First-principles data

r²SCAN+U predicts that Cr₂VO₇ (No. 173) has a formation energy of -2.0 eV per atom. r2SCAN gives Cu2MgO4 (P2/m) a formation energy of -1.2 eV per atom. r²SCAN+U gives AgCrF₄ (No. 43) a formation energy of -2.3 eV per atom. Experiment gives Na2O2 (P-62m) a formation enthalpy of -510.9 kJ/mol (298 K). r2SCAN predicts that Na2O2 (P-62m) has a formation energy of -1.2 eV per atom. r2SCAN gives Fe2(NH3)2S3 (R32) a formation energy of -0.4 eV per atom. r²SCAN+D4 predicts that Hf₃NbTe₂ (No. 99) has a formation energy of -0.5 eV per atom. r²SCAN+rVV10 predicts that Li₇LaGe₂ (No. 166) (no spin) has a formation energy of -0.4 eV per atom. r2SCAN gives Lu₃Ni₂Tl₄ (No. 174) a formation energy of -0.3 eV per atom. r²SCAN+rVV10 gives Tl₂ZnSiTe₄ (No. 121) a formation energy of -0.3 eV per atom. r2SCAN gives CaZnSn (P63/mmc) a formation energy of -0.6 eV per atom. PBEsol gives KMnVO₄ (No. 150) a formation energy of -2.1 eV per atom. Measurements on AgBi3S5 (C2/m) find a formation enthalpy of -323.4 kJ/mol, or -0.3724 eV/atom (298 K, EMF). r2SCAN predicts that pavonite (AgBi₃S₅) has a formation energy of -0.4 eV per atom. r²SCAN+rVV10 gives La₄Cu₃Sb₈ (No. 121) a formation energy of -0.9 eV per atom. r2SCAN predicts that KLiO (No. 64) has a formation energy of -1.6 eV per atom. r2SCAN gives Li₄Mg₃CdAs₄ (No. 215) a formation energy of -0.8 eV per atom. r2SCAN predicts that LiTlO (P3m1) has a formation energy of -1.2 eV per atom.